Computed values

When TlRu2Li (I4/mmm, tetragonal) is calculated with GGA-PBEsol (remark: doubtful: it includes the strain energy of another functional's geometry), the enthalpy of formation is 0.5 eV per atom.
When In2ZnP2Br2 (R3m, rhombohedral) is calculated with r²SCAN (remark: doubtful: it includes the strain energy of another functional's geometry), the enthalpy of formation is -0.4 eV per atom.